Simulation summary

We ran HSE06 on the lithium rhodium fluoride LiRhF4 (space group P2_1/c, No. 14) and found that its E_form is -2.24 eV atom⁻¹.
We ran r²SCAN on LaPdTl intermetallic (space group P-62m, No. 189) and found that its E_form is -0.75 eV atom⁻¹.
When NaSbF6 (space group R-3) is calculated with r²SCAN, the E_form is -2.73 eV atom⁻¹. As measured, NaSbF6 (Fm-3m) has a formation enthalpy of -2.669 eV/atom (298 K).
When SrZrF6 (space group R-3m) is calculated with r²SCAN, the E_form is -4.07 eV atom⁻¹.
When the calcium neodymium niobium oxide Ca2NdNbO6 (space group R3, No. 146) is calculated with r²SCAN, the E_form is -3.34 eV atom⁻¹.
When Ca2LaPt intermetallic (space group Pnma, No. 62) is calculated with PBE, the E_form is -0.59 eV atom⁻¹.
We ran r²SCAN on the calcium cerium bismuth oxide CaCeBi2O6 (space group C2/m, No. 12) and found that its E_form is -2.33 eV atom⁻¹.
When the samarium platinum germanide Sm2PtGe3 (space group Pmm2, No. 25) is calculated with r²SCAN, the E_form is -0.98 eV atom⁻¹.